DFT results

According to DFT-r2SCAN, tetragonal Ni-Au-Sn compound Ni2AuSn [P4/mmm] has an electronic DOS in a window of about ±0.4 eV centered on the Fermi energy of 0.569 states/eV per atom.

According to DFT-PBE, the (001) face of karrooite (magnesium dititanate) (15.2 Å thick film) has a specific surface energy of 1.07 J/m².

According to DFT-PBE, Ga substituting for Al (Ga_{Al}) in α-aluminium oxide (1 out of 16) has an a-axis length of 4.824 Å, a c-axis lattice parameter of 13.15 Å, an avg. dopant–NN distance (6 neighbors) of 2.002 Å and a volumetric strain based on volume per atom of 0.945 %.

At the DFT-r2SCAN level, tetragonal Co-Ni-Cu compound CoNiCu [I4mm] shows an electronic DOS in a window of about ±0.2 eV centered on the Fermi energy of 0.679 states/eV per atom, a mean Fermi velocity ⟨v_F⟩ of 3.940 10⁵ m/s, a DOS spin polarization near E_F of -61.16 % and a maximum site-projected spin moment of 1.960 Bohr magnetons.

At the DFT-PBE level, trigonal AlIn5P6 (aluminum indium phosphide) [P31m] shows a ΔE_f of -0.29 eV per atom.

According to PET-OMat-S (machine-learned potential), cubic HfZr3N4 (hafnium zirconium nitride) [Pm-3m] has a K_0 of 243 GPa.

In the lab, BN (cubic, F-43m) shows an electron affinity of -0.3 eV. According to DFT (LDA), a freestanding sheet of hexagonal boron nitride (BN) [P-6m2] (3-layer stack) has an E_vac − E_CBM of 1.76 eV.

According to DFT-PBEsol, Re substituting for Mo (Re_{Mo}) in cubic Hf-Mo compound HfMo2 [Fd-3m] (1 out of 16) has an a-axis length of 7.485 Å, an avg. dopant–NN distance (6 neighbors) of 2.647 Å and a volumetric strain based on volume per atom of -0.152 %.

At the HSE06+D3(BJ)-ATM level, the (010) face of rhombohedral Mg2Zn3Te5 (magnesium zinc telluride) [R3m] (8.7 Å thick film) shows a calculated band gap E_g of 3.11 eV.

According to DFT-PBE, Si substituting for B (Si_{B}) in low-pressure magnesium boron nitride (1 out of 8) has a substitution energy E_sub of 2.68 eV.

According to DFT (LDA), the neutral In vacancy (V_{In}) (next to 4 P) in trigonal In2GaP2As [P3m1] (24-atom simulation cell) has an average outward breathing displacement of the defect's nearest neighbours of -0.282 Å and a maximum host-atom displacement of 0.325 Å.

According to DFT-PBE, a (001) film of RhGe (about 10 Å thick, with Si for the outermost Ge) has an electronic DOS in a window of about ±0.2 eV centered on the Fermi energy of 0.539 states/eV per atom.